WC gives WO3 (Pm-3m) (+1.6% uniaxial strain along [001], other dimensions held) an E(ε) − E(0) of 6.974 meV atom⁻¹ and a σ_uniaxial (tensile > 0) of 9.748 GPa. PET-OMAD-S (machine-learned potential) gives Ge3Si3N8 (C2) (-2% uniaxial strain along [001]) an E(ε) − E(0) of 2.559 meV atom⁻¹ and a σ_uniaxial (tensile > 0) of -3.803 GPa. MACE-MPA-0 (machine-learned potential) predicts that CuPt-ordered In2PAs (-2% biaxial strain in the (0001) plane) has an E(ε) − E(0) of 8.587 meV atom⁻¹ and an avg. in-plane stress (+ = tension) of -2.503 GPa. GGA-PBE gives CdHgSTe (Pmm2) (+1% biaxial strain in the (001) plane) an E(ε) − E(0) of 0.706 meV atom⁻¹ and an avg. in-plane stress (+ = tension) of 0.396 GPa. GFN1-xTB (tight binding) predicts that Ge4Si (Imma) (+3% biaxial strain in the (001) plane) has an E(ε) − E(0) of 13.70 meV atom⁻¹ and an avg. in-plane stress (+ = tension) of 2.942 GPa. PET-OMat-S+D3(BJ) (machine-learned potential) gives InGa2Al3As6 (Cm) (-0.5% biaxial strain in the (001) plane) an E(ε) − E(0) of 0.505 meV atom⁻¹ and an avg. in-plane stress (+ = tension) of -0.716 GPa. GGA-PBEsol predicts that PbSi3C4 (P3m1) (+1.5% uniaxial strain along [11-20], other dimensions held) has an E(ε) − E(0) of 3.015 meV atom⁻¹ and a σ_uniaxial (tensile > 0) of 5.360 GPa. PET-MAD-S 1.6 (machine-learned potential) gives elpasolite (dipotassium sodium hexafluoroaluminate) (+1% biaxial strain in the (111) plane) an E(ε) − E(0) of 0.750 meV atom⁻¹ and an avg. in-plane stress (+ = tension) of 0.920 GPa. MACE-MPA-0 (machine-learned potential) predicts that MoZr2TiSi8 (Amm2) (+2.4% shear strain between [100] and [001]) has an E(ε) − E(0) of 2.658 meV atom⁻¹ and a shear stress of 2.300 GPa. PBE+D3(BJ) gives MoWS4 (P-6m2) (+0.5% biaxial strain in the (0001) plane) an E(ε) − E(0) of 0.788 meV atom⁻¹ and an avg. in-plane stress (+ = tension) of 1.437 GPa. PET-OMAD-S (machine-learned potential) predicts that Al2PAs (R3m) (+3% uniaxial strain along [0001]) has an E(ε) − E(0) of 7.594 meV atom⁻¹ and a σ_uniaxial (tensile > 0) of 3.746 GPa. DFT-LDA gives InGa2Sb3 (I-4m2) (+2.4% biaxial strain in the (100) plane) an E(ε) − E(0) of 10.74 meV atom⁻¹ and an avg. in-plane stress (+ = tension) of 2.422 GPa. rigid-ion Morse (force field) predicts that zirconium titanate (Pmma) (+1.5% uniaxial strain along [010]) has an E(ε) − E(0) of 3.264 meV atom⁻¹ and a σ_uniaxial (tensile > 0) of 5.323 GPa. GGA-PBE predicts that a sheet of InOCl (+1.2% biaxial strain in its plane) has an E(ε) − E(0) of 2.423 meV atom⁻¹ and a mean normal membrane stress (tension positive) of 1.369 N/m. GGA-PBE predicts that Ga2SiO5 (Pnma) (-3% biaxial strain in the (010) plane, other dimensions held) has an E(ε) − E(0) of 21.19 meV atom⁻¹ and an avg. in-plane stress (+ = tension) of -9.400 GPa. DFT-LDA gives Sn2SeTe (Amm2) (-1.5% biaxial strain in the (001) plane) an E(ε) − E(0) of 5.401 meV atom⁻¹ and an avg. in-plane stress (+ = tension) of -2.157 GPa. GGA-PBE gives SnGeSe2 (R-3m) (+3% biaxial strain in the (11-20) plane) an E(ε) − E(0) of 14.07 meV atom⁻¹ and an avg. in-plane stress (+ = tension) of 2.939 GPa. GGA-PBE gives Ba2ZrTiO6 (Fm-3m) (-1.5% uniaxial strain along [111]) an E(ε) − E(0) of 2.463 meV atom⁻¹ and a σ_uniaxial (tensile > 0) of -3.743 GPa. PET-OMAD-S (machine-learned potential) predicts that TaNb3P4 (C2) (-1% uniaxial strain along [100]) has an E(ε) − E(0) of 1.676 meV atom⁻¹ and a σ_uniaxial (tensile > 0) of -3.447 GPa. PET-MAD-S 1.6 (machine-learned potential) predicts that TiTaNbN3 (Pmm2) (-2% uniaxial strain along [001]) has an E(ε) − E(0) of 6.977 meV atom⁻¹ and a σ_uniaxial (tensile > 0) of -10.78 GPa. PET-OMAD-S (machine-learned potential) predicts that BST50 (Amm2) (+3% uniaxial strain along [010]) has an E(ε) − E(0) of 7.238 meV atom⁻¹ and a σ_uniaxial (tensile > 0) of 6.255 GPa. SevenNet-l3i5+D3(BJ) (machine-learned potential) gives tetragonal rutile tin dioxide (-1% uniaxial strain along [001]) an E(ε) − E(0) of 1.077 meV atom⁻¹ and a σ_uniaxial (tensile > 0) of -2.794 GPa. vdW-DF-C09 gives InGaTe2 (I222) (-1.5% biaxial strain in the (001) plane) an E(ε) − E(0) of 2.548 meV atom⁻¹ and an avg. in-plane stress (+ = tension) of -0.917 GPa. CHGNet 0.3.0 (machine-learned potential) gives monoclinic AlNbO4 (C2/m) (-0.5% uniaxial strain along [001]) an E(ε) − E(0) of 0.197 meV atom⁻¹ and a σ_uniaxial (tensile > 0) of -0.977 GPa. GGA-PBE gives IGZO (R3m) (+0.75% uniaxial strain along [1-100]) an E(ε) − E(0) of 0.279 meV atom⁻¹ and a σ_uniaxial (tensile > 0) of 1.113 GPa. rigid-ion Morse (force field) gives MgZnO2 (P-4m2) (+2.4% biaxial strain in the (001) plane, other dimensions held) an E(ε) − E(0) of 11.09 meV atom⁻¹ and an avg. in-plane stress (+ = tension) of 5.922 GPa. GGA-PBE predicts that CdZnS2 (P3m1) (-1.2% biaxial strain in the (0001) plane) has an E(ε) − E(0) of 2.463 meV atom⁻¹ and an avg. in-plane stress (+ = tension) of -1.317 GPa. PET-OMat-S (machine-learned potential) predicts that TiNiCu (I4mm) (+2% uniaxial strain along [110], other dimensions held) has an E(ε) − E(0) of 4.336 meV atom⁻¹ and a σ_uniaxial (tensile > 0) of 5.324 GPa. PET-OMat-S (machine-learned potential) predicts that a sheet of HfTaSn2S8 (-1.5% biaxial strain in its plane) has an E(ε) − E(0) of 4.580 meV atom⁻¹ and a mean normal membrane stress (tension positive) of -1.280 N/m. MACE-MPA-0 (machine-learned potential) gives Na2Ge2Se5 (Cmcm) (-1.6% uniaxial strain along [010]) an E(ε) − E(0) of 0.272 meV atom⁻¹ and a σ_uniaxial (tensile > 0) of -0.196 GPa. MACE-MPA-0 (machine-learned potential) predicts that PtCrO2 (C2/m) (+2.4% uniaxial strain along [001]) (remark: doubtful) has an E(ε) − E(0) of 6.685 meV atom⁻¹ and a σ_uniaxial (tensile > 0) of 8.029 GPa. PET-OMAD-S+D3(BJ) (machine-learned potential) predicts that SnSi3CGe3 (Cm) (-1% uniaxial strain along [100]) has an E(ε) − E(0) of 0.862 meV atom⁻¹ and a σ_uniaxial (tensile > 0) of -1.430 GPa.